Calculated properties

rev-vdW-DF2 gives solid Li4(C4F9O)4 (C4F9O has SMILES [O-]C(C(F)(F)F)(C(F)(F)F)C(F)(F)F) (P21/c phase, molecular solid, 4 formula units in each primitive cell) a mean r(Li–F) of 2.176 Å, a mean r(Li–O) of 1.966 Å, a mean bridged lithium–lithium distance of 2.744 Å, a min. intermol. F-F dist. of 2.73 Å, a closest intermolecular F···C contact of 3.33 Å and a min. intermol. C-C dist. of 4.09 Å.